Calculated properties

| compound | space group | system | theory | remark | result |
|---|---|---|---|---|---|
| Ca₅Ge₃O₁₁ | P1̄, triclinic | O self-interstitial | r2SCAN with HSE06 band edges | - | zero-phonon energy for hole capture at a centre of charge -2 2.72 eV; lattice relaxation energy for hole capture by the -2 charge state 1.50 eV; E_em (radiative h⁺ capture, initial charge -2) 1.23 eV; PL band width W(300 K) for hole capture by the -2 state 0.70 eV |
| PbTi3O7 | P21/m | Pb on Ti's site, site 2e at 0.55 0.25 0.9 | r2SCAN with HSE06 band edges | further charges may be stable | (0/-2) thermodynamic transition level above the valence band edge 2.23 eV; (0/-2) thermodynamic transition level below the conduction band edge 1.09 eV |
| MgB₂C₂ | Cmce, orthorhombic | Mg vacancy, site 8f at 0 0.22 0.49, in the growth that favours it most | r2SCAN with HSE06 band edges | - | E_f(q = 0, E_F = E_VBM) 3.35 eV; E_f(q = -1, E_F = E_VBM) 3.40 eV; E_f(q = -2, E_F = E_VBM) 3.62 eV |
| Ba₃P₄ | Fdd2, orthorhombic | (1 0 0) facet, outermost layer P, subsurface P and Ba | r2SCAN+rVV10 | - | occupied surface-state energy relative to the VBM 0.23 eV; direction-averaged surface stress (tensile positive) -0.6 N/m |